First-principles data

orthorhombic Sb2Se3 [Pnma] (-1% biaxial strain in the (100) plane) was studied in r2SCAN+D3(BJ), where its calculated E$_{g}$^dir equals 1.123 eV. Experiment gives unstrained Sb2Se3 (Pnma) a smallest direct gap of 1.22 eV. Nb$_{4}$Mn [I4/m] (+3% biaxial strain in the (001) plane) was studied in PET-MAD-S 1.6 (machine-learned potential), where its cell volume per atom equals 17.3 A^3/atom.